Calculated properties

## BaGa$_2$H$_2$ (P$\bar{3}$m1), r2SCAN lattice parameters and atomic positions
LAK + Boltzmann transport with a constant relaxation time results
remark: the same calculation in r2SCAN missed its lab check on Hall coefficients for a constant mean free path; its Fermi surface is small, so slight doping could change this greatly; the mean Hall coefficient's sign depends on the scattering that is assumed
ordinary weak-field Hall coefficient at 295 K (negative if electron-like) (field along a): -77.0 ×10⁻¹⁰ m³/C
ordinary weak-field Hall coefficient at 295 K (negative if electron-like) (field along c): 573 ×10⁻¹⁰ m³/C
ordinary weak-field Hall coefficient at 295 K (negative if electron-like) (averaged over directions): 140 ×10⁻¹⁰ m³/C

## rutile SnO$_2$ (P4$_2$/mnm), vacancy–H complex (Va$_\text{Sn}$–H$_\text{i}$), charge -2, spin 1/2, about C1 symmetry, nucleus: Sn with 6 O at 1.95 to 2.09 Å, 4.74 Å from the atom with the most spin
HSE06 results
net spin on the atom (in its Voronoi cell): 0.000 electrons

## Si$_2$(ads) on TaSi$_2$(10$\bar{1}$2) with Si termination
optB88-vdW//rev-vdW-DF2 results
remark: the same calculation in rev-vdW-DF2 missed its lab check; the surface itself rearranges
formation energy (against SiH4(g) and H2(g)): -0.80 eV

## Ru(10$\bar{1}$1) with adsorbed cyclo-C(CC)CHCHCCHCH
rev-vdW-DF2 results
net Bader charge on the adsorbate: -1.28 e
work function change on adsorption (one adsorbate per 0.93 nm²): -0.67 eV
highest harmonic wavenumber of the adsorbate: 3076 cm-1

## wurtzite Al$_{0.75}$Sc$_{0.25}$N doped with O (12.5% of anion sites), charge-compensated by cation vacancies (4.17% of cation sites), σ = 0, single SQS configuration, Al$_{34}$Sc$_{12}$N$_{42}$O$_6$
r²SCAN+rVV10 results
mean Bader charge of Al: 2.50 e
mean Bader charge of Sc: 1.91 e
mean Bader charge of N: -2.33 e
mean Bader charge of O: -1.67 e

## a-In-Ga-Zn-O (In:Ga:Zn = 5:1:6) containing an H_i defect, 162-atom model no. 6
HISS + transition-state theory with r²SCAN prefactors results
remark: a learned potential made the glass; the activation energy is too high, to judge by measurements
activation energy of the defect's diffusivity (charge +1, 100 to 400 °C): 1.17 eV
log10 of the diffusivity's Arrhenius prefactor in cm²/s (charge +1, 100 to 400 °C): -0.9

## gas-phase reaction Sn(NEtMe)4 → Sn(NEtMe)3 + NEtMe
PBE0-D3(BJ) results
remark: not checked against measurements
bond dissociation enthalpy at 298 K: 216.0 kJ/mol
reaction entropy at 298 K and 1 bar: 209 J/(mol K)

## gas-phase reaction LuMe3 → LuMe2 + Me
ωB97M(2)//PBE0-D3(BJ) results
remark: not checked against measurements
bond dissociation enthalpy at 298 K: 270.5 kJ/mol

## one W atom on free-standing monolayer 1H-MoS2 with three empty S columns about one ring
r²SCAN+rVV10 results
remark: this method missed its lab check; a lower state that displaces an atom of the sheet isn't counted
binding energy (at its deepest site, against the free atom, positive if bound): 7.13 eV
energy relative to bulk W (at its deepest site): 1.22 eV
energy relative to an adatom on the pristine sheet (at its deepest site): -5.21 eV

## F interstitial in a stack of monoclinic HfO$_2$(010) between two TiN(001) electrodes, 2.0 Å from the outermost atomic plane of the electrode at interface 1, 9.4×10¹³ cm⁻²
HSE06 results
remark: one site in one model; the defect moves or rebonds away from this site; includes another atom's leaving its site; includes a wider rearrangement of the stack; not checked against measurements
formation energy at the electrode's Fermi level (against F2 molecules): -5.29 eV

## gaseous AlCl(PH3)⁺, doublet, cation of: chloro(phosphine)aluminium
ωB97X-D3(BJ) results
Hirshfeld charge on the Al atom: 0.59 e
Hirshfeld charge on the Cl atom: -0.10 e
Hirshfeld charge on the phosphine ligand: 0.52 e
Hirshfeld spin population on the Al atom: 0.77
Hirshfeld spin population on the Cl atom: 0.09
Hirshfeld spin population on the phosphine ligand: 0.14

## Al(CH$_3$CH(CH$_2$)CH$_3$)2(acac)/IrAl(110) (Al/Ir-terminated), acac: acetylacetonate
detailed balance with unit sticking on optB88-vdW//rev-vdW-DF2 results
remark: the same calculation in rev-vdW-DF2 missed its lab check on binding energies
log10 of the desorption rate constant in s⁻¹ (200 °C): 0.5
log10 of the desorption rate constant in s⁻¹ (300 °C): 4.3
log10 of the desorption rate constant in s⁻¹ (400 °C): 6.9

## the gas-phase dissociative ionization e⁻ + GaH3(PH3) → GaH3 + PH3⁺ + 2 e⁻
CCSD(T)//ωB97X-D3(BJ) results
remark: not checked against measurements
thermochemical threshold energy at 0 K: 10.27 eV

## a-Al$_2$O$_3$ with OH coverage of 7.2 nm⁻², C atom (bonded to 3 H and C; C-C 1.49 Å) of intact adsorbed acetone, at a coverage of 0.90/nm²
HSE06 ΔSCF on r²SCAN+rVV10 geometries results
remark: one small patch, and a learned potential made the glass; the surface is metastable, as it has a lower form
core-level C 1s binding energy (from the vacuum level of the adsorbate-free surface, calibrated to one measured line): 291.70 eV

## gaseous CNMe, name: methyl isocyanide
ωB97M-V//ωB97X-D3(BJ) results
vertical ionization energy: 11.51 eV
adiabatic ionization energy: 11.43 eV

## elementary step cyclo[CH(SiI)CHCHCHCH]_ads → Cp_ads + SiI_ads at the nickel/silicon-terminated NiSi(111) surface
RPBE//rev-vdW-DF2 results
remark: the barrier may be too low, as DFT didn't follow the whole path
activation barrier from the adsorbed reactant: 0.38 eV

## a-In–Ga–Zn–O with cation ratio In:Ga:Zn = 2:1:1, In atom (bonded to 6 O at 2.08 to 2.26 Å), quenched sample no. 2, free of defects
r²SCAN results
remark: such values missed their lab check, which had only other elements; a learned potential made the glass
quadrupole coupling C_Q of ¹¹⁵In: 187 MHz
field-gradient asymmetry η: 0.31

## clean TiN(100), inhibitor layer of butylamine (bound by BuNH2 → C4H10N* + ½ H2), 1.78 nm² surface unit cell
optB88-vdW//r²SCAN+rVV10 results
remark: r2SCAN+rVV10 missed its lab check on layers' densities and losses
reaction energy per added molecule (from 3.9 to 4.5 per nm²): -0.99 eV
reaction energy per added molecule (from 4.5 to 5 per nm²): -1.25 eV
reaction energy per added molecule (from 5 to 5.6 per nm²): -1.08 eV

## wurtzite AlN (P63mc), interstitial H next to interstitial N, charge 0, C1 symmetry, local vibrational mode: the highest of 4, mainly a stretch of N-H
RPBE at r²SCAN's lattice results
harmonic wavenumber: 3191 cm-1

## indium zinc oxide (amorphous, 1 In per 5 Zn), Zn atom (neighbours O at 1.98, 1.99, 1.99 and 2.04 Å; nearest metal Zn at 2.71 Å; 2.05 Å from the defect) at an O vacancy (charge +2; the missing O was bonded to 4 Zn; nearest metals Zn at 1.7 Å, Zn at 2.1 Å, Zn at 2.9 Å, Zn at 2.9 Å and Zn at 3.0 Å)
r²SCAN ΔSCF results
remark: not checked against measurements; a learned potential made the glass; without the cell's charged background, about 0.2 eV higher per unit of positive charge
core-level Zn 2p binding-energy shift (relative to its element's mean in the defect-free film): 0.03 eV

## bare W(110), reaction MoO2Cl2 → MoO2Cl* + Cl* at a full inhibitor layer of butylphosphonic acid (bound by BuPO3H2 → PC4H10O3* + ½ H2; 5.4 per nm²), less one molecule per cell,, 1.48 nm² cell
r²SCAN+rVV10 results
remark: not checked against measurements; other bonds change too; the inhibitors move aside, over an unknown barrier; the reference layer relaxed to a lower form
reaction energy (from the separated reactants to the adsorbed products): -2.92 eV

## elementary step CO$_2$* → CO* + O* on CO-precovered Mo(110) (10.7 CO/nm²), 1.12 nm² surface supercell
harmonic transition-state theory on r²SCAN+rVV10//rev-vdW-DF2 results
remark: the same calculation in rev-vdW-DF2 missed its lab check on clean surfaces' barriers; any barrier to entering the layer is left out; the saddle is mainly another motion than the bond's breaking
log10 of the reaction probability per collision from the gas (300 °C, if the layer doesn't block it): -1.7

## unsupported orthorhombic TiO$_2$(100) film (α-PbO$_2$ type, Pbcn, 6 cation layers), indexed with a = 4.5 Å, b = 5.5 Å, c = 4.9 Å, no adsorbates
LDA on r²SCAN+rVV10 geometries results
remark: not checked against measurements
surface energy (mean of both faces): 1.51 J/m²
magnitude of the difference between its faces' vacuum levels: 0.00 eV

## N dangling bond (backed by two Si) with added H near the interface of nitrided SiO2 on Si(110), d$_{int}$ = 0.2 Å (in Si, from interface #2)
HSE06 results
remark: one site in one model; the defect moves or rebonds away from this site; a lower structure may be missing; this method missed its lab check
binding energy (positive if bound) relative to interstitial H 5.3 Å into the amorphous SiO2 (Fermi level at the VBM of Si): 1.14 eV
binding energy (positive if bound) relative to interstitial H 5.3 Å into the amorphous SiO2 (Fermi level at mid-gap of Si): 2.27 eV
binding energy (positive if bound) relative to interstitial H 5.3 Å into the amorphous SiO2 (Fermi level at the CBM of Si): 2.36 eV

## gaseous AlClF2
PBE0-D3(BJ) results
Al-Cl distance (centre to ligand): 2.06 Å
Al-F distance (centre to ligand): 1.631 Å
intrinsic atomic orbital charge on the central Al: 1.56 e
Bader charge on the central Al: 2.52 e

## an interstitial O2 molecule in amorphous InGaZnO4 of low density (5.24 g/cm³), at a site beside a void where it rests at charge 0 as a triplet O2 molecule, with O bonded to no metal, and O bonded to no metal, Fermi level at the conduction band minimum, against O2 gas
HISS results
remark: a learned potential made the glass; not checked against measurements, and a related check on crystals missed; without dispersion; one site in one model
formation energy (charge 0): 0.04 eV

## amorphous SiO$_2$ with 4.1×10¹⁴ OH/cm², reaction [C2H3O2]* + Ti(NMe2)4 → NMe2* + [C2H3O2]Ti(NMe2)3 (Ti(NMe2)4 = tetrakis(dimethylamido)titanium) at a full inhibitor layer of acetic acid (bound by AcOH + OH* → C2H3O2* + H2O; 3.4 per nm²), less one molecule per cell,, 1.45 nm² slab cell, gas phase at 10 Pa
transition-state theory on HSE06-D3(BJ)//r²SCAN+rVV10 results
remark: not checked against measurements; an unconfirmed saddle; one patch of a glass that a learned potential made; the slab has a lower form; with estimated vibrations
log10 of the rate constant of the reaction from the adsorbed state in s⁻¹ (250 °C): -0.1

## glassy In$_2$O$_3$, In atom (bonded to 5 O; 3.87 Å from the defect) at an O vacancy (charge +2; the missing O was bonded to 4 In; nearest metals In at 2.2 Å, In at 2.5 Å, In at 2.9 Å, In at 3.0 Å and In at 3.6 Å)
r²SCAN results
remark: not checked against measurements; a learned potential made the glass; without the cell's charged background, about 0.2 eV higher per unit of positive charge; with the core hole its sign may differ
initial-state In 1s binding-energy shift (relative to its element's mean in the defect-free film): 0.22 eV
initial-state In 1s binding-energy shift (relative to the same atom without the defect): 0.21 eV

## baddeleyite-type HfO$_2$, Mo at the Hf position (Mo$_\text{Hf}$), net magnetization 2 μB (q = -2), 1 μB (q = -3)
HISS + one-dimensional multiphonon theory with HSE06 coupling results
remark: one charge is never the lowest (negative U); the carrier changes its orbital on the way; one charge would lose its carrier to a band; from an extrapolated curve; such values missed their lab check badly, and real capture can be far faster
direct multiphonon capture cross-section at 300 K (electron capture at charge -2): 2.4e-24 cm²

## C (Fd-3m), Sn on C's site, neutral, 1e20 defects/cm³
PBEsol (partly with r²SCAN force constants) + T-matrix and Boltzmann transport results
remark: the same calculation in r2SCAN missed its lab check; from a small supercell, whose images affect the defect strongly
lattice thermal conductivity at 200 K: 632 W/(m K)
lattice thermal conductivity at 400 K: 440 W/(m K)
lattice thermal conductivity at 600 K: 398 W/(m K)

## Zn-substituted perovskite SrTiO$_3$ (1 Zn on Sr sites per 8 formula units), stress-free, space group Amm2
HSE06 on r²SCAN+rVV10 geometries results
remark: not checked against measurements
calculated band gap: 3.74 eV

## Cu (Fm$\bar{3}$m), Sn impurity on the (111) surface, stepped (557) surface, no reconstruction, close-packed A steps, one topmost-layer Cu in the middle of the 12.4 Å wide terrace replaced by Sn every 7.6 Å along the step direction
PBEsol results
remark: converged only to about 0.04 eV
change in the work function from the clean surface's: -0.05 eV